Formula; Space group; Theory; Result
Sc₂WOs₃; No. 164; r²SCAN; bulk modulus B0 239 GPa
(001)-oriented TiRe₂ surface; No. 139; r²SCAN; γ_surf 3.5 J m⁻²